Computed values

amorphous Si₃N₄ with surface densities of 4.3 NH₂ and 4.3 NH per nm², reaction [C6H5O]* + Hf(NMe2)4 → NMe2* + [C6H5O]Hf(NMe2)3 (Hf(NMe2)4 = tetrakis(dimethylamido)hafnium) at a full inhibitor layer of phenol (bound by phenol → C6H5O* + H*; 1.7 per nm²), 1.16 nm² cell | HSE06-D3(BJ)//r2SCAN+rVV10 (remark: not checked against measurements; its edge-sharing tetrahedra may be unusually reactive; one patch of a glass that a learned potential made; the slab has a lower form) | E(adsorbed products) − E(separated reactants): -0.99 eV | E(separated products) − E(separated reactants): -0.07 eV
Cu(100)-c(2×2)-Cl (fourfold hollow sites), reaction Ru(tmm)(CO)3 → C7H5O3Ru* + H* (by C-H scission, on the surface's metal atoms; Ru(tmm)(CO)3 = tricarbonyl(trimethylenemethane)ruthenium), 1.01 nm² cell | r2SCAN+rVV10 (remark: not checked against measurements) | E(adsorbed products) − E(separated reactants): 2.06 eV